Calculated properties

According to PBE0-D3(BJ) on r2SCAN+rVV10 geometries, one Cl2 molecule in amorphous SiO2 of low density (at one cell's bottleneck, in a ring of 8 Si and 8 O atoms, centred 2.86 Å from the nearest atom of the undisturbed glass, closest contact Cl to O 2.93 Å) (remark: not checked against measurements; the glass is a bond-switching model) has a gas permeation barrier, taken as the maximum insertion energy along the easiest path through the glass with respect to the free gas of -0.18 eV and a percolation barrier for diffusion through the glass, measured from the deepest site of 0.34 eV.